Computed values

Interstitial Pt in wurtzite BeO (space group P63mc) was studied in r2SCAN, where its nearest-neighbour distance d<sub>NN</sub> of Pt (neighbour: Be), charge -4 equals 2.01 Å.